Calculated properties

Formula & Symmetry & Case & Functional & Result \\
\hline
rhombohedral Ru2FeB3 & R32 & - & r2SCAN & N(E) within ~0.4 eV of E_F 0.344 states/eV per atom; formation energy referenced to the P-6m2 phases of RuB and FeB 41.09 meV per atom \\
Sb4SeTe5 & Imm2 & - & OFR2 & N(E) within ~0.4 eV of E_F 0.610 states/eV per atom \\
CoAl3 & P-3m1 & - & rMS-RPBEl & N(E) within ~0.4 eV of E_F 0.502 states/eV per atom; spin polarization P close to the Fermi level -23.00 %; maximum spin magnetic moment on a single atom 0.853 Bohr magnetons \\
trigonal PdPt3LaB & P-31m & neutral Pt on the B site (Pt_B), 36-atom cell & r2SCAN & N(E) within ~0.4 eV of E_F 0.379 states/eV per atom \\